Calculated properties

ωB97M-V/SMD//B3LYP-D4 with 12 explicit outer waters run on aqueous ligand exchange [Ru(H₂O)₆]³⁺ + C₃H₅NO₂S²⁻ → [Ru(C₃H₅NO₂S)(H₂O)₃]⁺ + 3 H₂O, ligand, in any protonation state: L-cysteinate (remark: this method missed its lab check; the method's mean absolute error on like measurements is 1.8 log units) finished: log10 of the complex formation constant at 25 °C = 29.3, standard Gibbs free energy of reaction at 25 °C = -167.2 kJ/mol
LC-ωPBE-D3(BJ)/SMD//B3LYP-D4 with no outer waters run on the aqueous equilibrium [Mg(H2O)6]²⁺ + C2H6O7P2²⁻ ⇌ [Mg(C2H6O7P2)(H2O)4] + 2 H2O, ligand, in any protonation state: 1-hydroxyethane-1,1-diphosphonate (remark: the same calculation in ωB97M-V/SMD missed its lab check; the method's mean absolute error on like measurements is 8.8 log units) finished: log10 of the complex formation constant at 25 °C = 13.7
PBE0-D3(BJ)/SMD//B3LYP-D4 with no outer waters run on the aqueous equilibrium [LaF4(H2O)3]⁻ + F⁻ ⇌ [LaF5]²⁻ + 3 H2O (remark: the same calculation in ωB97M-V/SMD missed its lab check; the method's mean absolute error on like measurements is 8.8 log units) finished: log10 of the complex formation constant at 25 °C = 11.3
ωB97M-V/C-PCM//B3LYP-D4 with no outer waters run on [Pd(H₂O)₄]²⁺ + C₆H₄N₃⁻ = [Pd(C₆H₄N₃)(H₂O)₃]⁺ + H₂O (aqueous), ligand, in any protonation state: benzotriazole (remark: the same calculation in ωB97M-V/SMD missed its lab check) finished: log10 of the complex formation constant at 25 °C = 25.5